Computed values

Q: What does PBEsol give for Fe4CoPt5 (P4/mmm) (-2.25% uniaxial strain along [100], other dimensions held) (remark: doubtful)?
A: The strain energy per atom is 10.76 meV atom⁻¹.

Task: estimate the MACE-MPA-0 (machine-learned potential) result for orthorhombic VCr3B3C (Amm2) ((001)-plane biaxial strain: +1.6%).
Answer: strain energy per atom 8.564 meV atom⁻¹ and average in-plane stress (tensile positive) 10.20 GPa